DFT results

| compound | space group | theory | remark | result |
|---|---|---|---|---|
| Ti15MnSi16 | Cm | r²SCAN | - | maximum atomic magnetic moment μ_max 3.26 μB; magnetisation μ0M 0.08 T; Fermi-level spin polarization magnitude 21 %; energy advantage of parallel spin alignment over the best alternative arrangement 8 meV per magnetic atom |
| Al16Ti7TcO40 | Fmm2 | r²SCAN | the magnetic order is undecided | maximum atomic magnetic moment μ_max 1.58 μB; magnetisation μ0M 0.05 T; energy advantage of parallel spin alignment over the best alternative arrangement 0.0 meV per magnetic atom |
| Na₂Cu₃O₆ (sodium copper oxide) | No. 12 | r²SCAN | the magnetic order is undecided | maximum atomic magnetic moment μ_max 0.21 μB; magnetisation μ0M 0.09 T; Fermi-level spin polarization magnitude 99 %; energy advantage of parallel spin alignment over the best alternative arrangement 0.0 meV per magnetic atom |
| Tb2FeC4 | Ibam | r²SCAN | 4f moments left out | maximum atomic magnetic moment μ_max 0.60 μB; magnetisation μ0M 0.00 T; Fermi-level spin polarization magnitude 0.00 %; energy advantage of parallel spin alignment over the best alternative arrangement -147 meV per magnetic atom |